DFT results

## zinc beryllium molybdenum nitride ZnBe2MoN4 (I-4)
hybrid DFT (HSE06) results
theoretical bandgap: 3.3 eV